Computed values

[PBE0-D3(BJ)//ωB97X-D3(BJ)] the gas-phase dissociative ionization e⁻ + AlF3(OMe2) → AlF2(OMe2)⁺ + F + 2 e⁻ (remark: not checked against measurements): thermodynamic threshold energy at 0 K = 12.99 eV
[DD-PBE0 on HSE06 geometries] ZnGaInO₄ in P2/m, No. 10, vacancy-magnesium pair (Va_Zn–Mg_Zn), Ga and Zn ordered in rows, charge -1, spin 1/2, about C1 symmetry, nucleus: O with 2 Ga at 1.87 to 2.15 Å and 2 Zn at 2.00 to 2.03 Å, 2.53 Å from the atom with the most spin (remark: this charge is never the stable one): isotropic part of the ¹⁷O hyperfine tensor = -10.9 MHz, ¹⁷O anisotropic HFCC A_aniso (A∥ = A_iso + 2A_aniso) = -13.1 MHz, ¹⁷O quadrupole coupling constant = -2.81 MHz, N↑ − N↓ in the atom's Voronoi cell = 0.071 electrons
[r2SCAN+rVV10] MoO₂Cl₂/CoSi₂(111) adsorption system, bare substrate with Si-Co-Si trilayer termination, not dissociated, surface concentration 0.91E14 cm-2 (remark: partly dissociated, with a bond stretched by over 18%): total Bader charge summed over the adsorbate atoms, net of nuclear charge = -2.61 e, adsorption-induced work function change = 0.45 eV
[r2SCAN+rVV10] clean (0001) surface of ruthenium, C atom (in C8H20N2Si; bonded to N and 3 C; C-N 1.48 Å, C-C 1.53 Å) of reacted SiH2(NHtBu)2 (split into C8H21N2Si (on Ru) and H (on Ru)), surface coverage 0.63 nm⁻² (remark: other products may be lower): vertical distance above the highest heavy atom of the adsorbate-free surface = 4.3 angstrom
[LAK on r2SCAN geometries] a-InGaO (In:Ga = 1:1), Ga atom (bonded to 4 O; 4.00 Å from the defect) at an O vacancy holding one H (charge -1; as H on metal; the missing O was bonded to 1 In and 2 Ga; nearest metals Ga at 1.9 Å, Ga at 2.0 Å, In at 2.2 Å, In at 3.1 Å and Ga at 3.2 Å) (remark: such values missed their lab check; a learned potential made the glass; it may ionize in a larger cell; metals trap two of the electrons, and in HSE06 such forms are almost never as stable as charge +1): C_Q(⁷¹Ga) = 28.7 MHz
[transition-state theory on r2SCAN+rVV10] Cu₂O(100) with 5.6 bridging OH per 100 Å² (model for the native oxide on copper), H2O adsorbed on a full inhibitor layer of acetylacetone (enol) (bound by Hacac + OH* → C5H7O2* + H2O; 2.8 per nm²), cell footprint 1.43 nm² (remark: this method missed its lab check on layers' densities and losses): Arrhenius desorption activation energy of the intact molecule at 250 °C = 0.44 eV, log₁₀ of the Arrhenius prefactor for desorption of the intact molecule, in s⁻¹, at 250 °C = 16.3, log10 of the molecular desorption rate constant in s⁻¹ at 150 °C = 11.1, log10 of the molecular desorption rate constant in s⁻¹ at 250 °C = 12.1, log10 of the molecular desorption rate constant in s⁻¹ at 350 °C = 12.8
[ωB97X-D3(BJ)] homogeneous gas reaction in which MoCl₄ and Si₂H₆ swap ligands to yield MoHCl₃ and SiH₃SiH₂Cl: Mo–Cl bond distance (reacting bond, first reactant) = 2.22 angstrom, Mayer bond order of the first reactant's reacting molybdenum–chlorine bond = 1.12, atomic charge of Mo in the first reactant from Hirshfeld population analysis = 0.61 e, second reactant's reacting Si–H bond length = 1.49 angstrom, MBO(Si–H) for the reacting bond in the second reactant = 0.95, Hirshfeld charge of the reacting Si atom in the second reactant = 0.2 e
[harmonic transition-state theory on rev-vdW-DF2] reaction CH₂NH* → CHNH* + H* on Ru/Si-terminated CsCl-type RuSi(110) (remark: this method missed its lab check on barriers): log10(k1/s⁻¹), forward step, T = 200 °C = 7.4, log10(k1/s⁻¹), forward step, T = 300 °C = 8.5, log10(k1/s⁻¹), forward step, T = 400 °C = 9.2, log10 kb (s⁻¹ per site, unit coverages) at 300 °C = 7.8, log10 of the probability of reaction per surface impingement from the gas at 300 °C = -0.1
[RPBE//r2SCAN+rVV10] clean amorphous HfO₂ surface, reaction Hf* + ZrCl4(g) → [1 Zr in Hf's place]* + HfCl4(g) at a top Hf atom (originally bonded to 5 O), simulation cell with a 1.19 nm² cross-section parallel to the surface (remark: not checked against measurements; one patch of a glass that a learned potential made): energy change of the conversion reaction = -0.01 eV
[DD-r2SCAN] C in Fd-3m, Ge on C's site next to O on C's site, in its lowest form at each charge: P_min (q = 0), lowest principal value of the elastic dipole tensor Pij (P > 0 for expansion) = 10.2 eV, P2 (q = 0), elastic dipole tensor eigenvalue with P1 ≤ P2 ≤ P3 (positive for expansion) = 33.4 eV, elastic dipole tensor, max. principal value (q = 0, > 0 for expansion) = 65.4 eV
[r2SCAN ΔSCF on r2SCAN+rVV10 geometries] clean (110) surface of tungsten, C atom (in C5MoO5; bonded to O and Mo, and to 3 W of the surface; C-O 1.39 Å, C-Mo 2.22 Å, C-surface W 2.12 to 2.23 Å) of the adsorbed product of the step Mo(CO)6 → Mo(CO)5* + CO*, surface coverage 0.88 nm⁻² (remark: not checked against measurements; the product may have lower forms): C 1s core-level shift (work function of the adsorbate-free surface added) with respect to C bound to O and Mo in gaseous molybdenum hexacarbonyl = -4.31 eV, initial-state part of the C 1s shift (relative to C bonded to O and Mo in gaseous hexacarbonylmolybdenum, after adding the adsorbate-free surface's work function) = -0.81 eV, final-state (screening) part of the C 1s shift (relative to C bonded to O and Mo in gaseous hexacarbonylmolybdenum, after adding the adsorbate-free surface's work function) = -3.50 eV
[rev-vdW-DF2] (111) face of bare copper, ordered monolayer of the amine C4H11N (R-NH2 → RNH2*, R = butyl), 1-molecule cell, 3.64 molecules/nm² (remark: this kind of calculation missed its lab check; such tilts were far too large): cant angle of the chains from the surface normal = 60 degrees
[ωB97M-V with measured sublimation enthalpies and rev-vdW-DF2's formation energy of the solid] the reaction Ta(N(CH3)2)5(g) + 3/2 [AlH(CH3)2]3(g) → Al3Ta(s) + 3/2 Al(CH3)3(g) + 5 CH3NCH2(g) + 5/2 H2(g) + 9/2 CH4(g) (remark: this method missed its lab check): enthalpy of reaction at 298 K = 4.23 eV
[binary-encounter-Bethe (BEB) theory on Hartree-Fock orbitals with an ωB97M-V threshold] gaseous ZnMe2(PH3), name: dimethyl(phosphine)zinc (remark: not checked against measurements): maximum total EI cross section = 13.9 Å², electron impact energy at maximum σ_ion = 70 eV
[rev-vdW-DF2] solid W(C7H7O2)(allyl)(CO)2 (C7H7O2 has SMILES COC([O-])=C1C=CC=C1), molecular crystal, SG C2/c, 4 f.u./primitive cell, hypothetical packing modeled on the Mo analog: calculated density = 2.280 g/cm³, cell edge length parallel to the unique axis = 12.088 angstrom
[PBE0-D3(BJ)//ωB97X-D3(BJ)] the gas-phase ion-pair formation e⁻ + NbF2Cl → NbF2⁺ + Cl⁻ + e⁻ (remark: not checked against measurements): thermodynamic threshold energy at 0 K = 8.96 eV
[transition-state theory on r2SCAN+rVV10 (no better than guessing on published processes)] pair of bare Mo(110) and, as its reference, amorphous SiO₂ with 4.1 OH/nm², initial uptake of bis(cyclopentadienyl)dihydridomolybdenum after the inhibitor (dimethylamino)trimethylsilane (100 Pa; a full layer wherever it stays), precursor partial pressure 10 Pa (remark: this method missed its lab check on sticking probabilities; first steps on ideal surfaces, not a film's selectivity; one patch of a glass that a learned potential made; the slab has a lower form; this approach missed its lab check on selectivity; uptake on Mo(110) is rough; uptake on SiO2 is rough): log10(R_Mo(110)/R_SiO₂) for uptake at 150 °C = 35.3, log10(R_Mo(110)/R_SiO₂) for uptake at 250 °C = 28.4
[HSE06 on r2SCAN geometries] a-InZnO (In:Zn = 1:1), Zn atom (neighbours O at 1.94, 1.99, 2.07 and 2.21 Å; H at 1.78 Å; nearest metal In at 3.05 Å; 1.78 Å from the defect) at interstitial H (charge 0; as H on metal; nearest metals Zn at 1.7 Å, Zn at 1.8 Å, In at 2.4 Å, Zn at 3.2 Å and In at 3.3 Å) (remark: a learned potential made the glass; the structure isn't a minimum in HSE06; the isotropic part lacks core polarization; this form is never the stable one in HSE06): a_iso(⁶⁷Zn) = -55.0 MHz, principal ⁶⁷Zn HFCC (smallest in magnitude) = -44.9 MHz, intermediate-magnitude principal value of the ⁶⁷Zn hyperfine tensor = -51.4 MHz, ⁶⁷Zn hyperfine principal value (largest in magnitude) = -68.6 MHz
[r2SCAN meta-GGA] zinc-blende GaAs in F-43m, Mn on Ga's site, in its lowest form at each charge: defect relaxation volume for q = 0 = 2.2 Å^3, rate of change of formation energy with (001) in-plane biaxial tensile strain at charge 0 = -11 meV/%, lowest slope of formation energy vs. tensile strain among defect orientations, uniaxial stress along [110], charge 0 = -6 meV/%, maximum ∂E_form/∂ε over orientations, uniaxial tension along [110] with lateral relaxation, charge state 0 = -6 meV/%
[DFT-LDA] wurtzite-structure AlN with 16.7% of its cation sites occupied by Gd, (0001) film, -2% biaxial strain, one Al₄₀Gd₈N₄₈ SQS (remark: not checked against measurements): ε11^S (static, ⊥ c) = 9.64, εzz (static, z ∥ c) at constant strain = 11.36
[B2GP-PLYP-D3(BJ)//ωB97X-D3(BJ)] gas-phase dissociative electron attachment e⁻ + IrCp(CO)(NMe3) → IrCp(NMe3)⁻ (rearranged) + CO (remark: not checked against measurements): thermodynamic threshold energy at 0 K = 2.84 eV
[rev-vdW-DF2] W(CO)6 adsorbed on TiN(111), with a full layer of O in the places of the next N, and H on one O in three, coverage 1.08 per nm², intact (remark: not checked against measurements; an idealized termination): adsorption energy (negative if bound) = -0.46 eV
[PBEsol on HSE06 geometries] monoclinic ZrO₂ in P2₁/c, No. 14, carbon dopant on an oxygen site, charge -1, spin 1/2, on the O site with 4 Zr at a mean 2.21 Å, about C1 symmetry, nucleus: Zr with 6 O at 2.10 to 2.25 Å and 1 C at 2.24 Å, 2.24 Å from the atom with the most spin (remark: this charge is never the stable one; the isotropic part is numerically unsure by about 3 MHz; the isotropic part lacks core polarization): ⁹¹Zr isotropic hyperfine coupling constant = 8.40 MHz
[optB88-vdW//rev-vdW-DF2] Mo3Si in Pm-3n, (110) surface, outer planes as cut: Mo2/Mo2/Si2/Mo2 at depths of 0.0/0.9/1.7/2.6 Å (remark: not checked against measurements): work function = 4.85 eV